Calculated properties

According to the study of adsorption in BEEF-vdW (on RPBE's structures), the (01-15) facet of Li3Au2In3 (R3m, rhombohedral) has a BEEF-vdW ensemble standard deviation of the COOH adsorption energy of 0.26 eV.